Calculated properties

crystal & case & functional & remark & transition level above valence band of orthorhombic Hf0.5Zr0.5O2 (+3/+2) [eV] \\
\hline
O vacancy with added H near the interface of orthorhombic Hf0.5Zr0.5O2(100) on amorphous SiO2 & 0.7 Å into the orthorhombic Hf0.5Zr0.5O2 from interface 1 & hybrid DFT (HSE06) & one site in one model; a metastable level; the passivant doesn't stay bonded at the defect; includes a wider rearrangement of the stack; its depth differs with its charge; this method missed its lab check & 5.04 \\